Simulation summary

Calculations on AgAu5CuPd (C2/c) with r²SCAN yield an excess enthalpy over a mechanical mixture of I4/mmm PdCuAu6 and I4/mmm PdCuAg6 of -16.71 meV/atom.